Simulation summary

formula  space group  theory  modulus of rigidity [GPa]  Young's modulus [GPa]  experiment
tetragonal Ca2PtN2  I4/mmm, No. 139  DFT-r2SCAN  56  140  -
orthorhombic La3Ni2Ga3  Cmcm, No. 63  DFT-r2SCAN  17  46  -
hexagonal CdSe  P6_3mc, No. 186  r2SCAN+rVV10  14  40  CdSe (F-43m): Young's modulus 53 GPa (film, on GaSb (211)B substrate, nanoindentation)
orthorhombic Zr3WN6  Cmc2_1, No. 36  r2SCAN+rVV10  84  219  -
tetragonal Li10Mg4O9  P4_2/nmc, No. 137  DFT-r2SCAN  66  163  -
triclinic Nb2Ni5Te6  P-1, No. 2  r2SCAN+rVV10  33  82  -
Ag2GeSeS2  Cmc21  DFT-PBEsol  16  44  -
tetragonal VCrC2  P4/mmm, No. 123  DFT-PBEsol  199  493  -
FeO  C2/c  r2SCAN+U  63  167  FeO (wüstite, Fm-3m): shear modulus 47 GPa (298 K, polycrystalline average)
SrEu4O5  I4/m  DFT-r2SCAN  64  160  -
monoclinic La5AlSi2O13  Pm, No. 6  DFT-r2SCAN  56  146  -
orthorhombic Ir3Zn5  Cmmm, No. 65  DFT-r2SCAN  66  177  -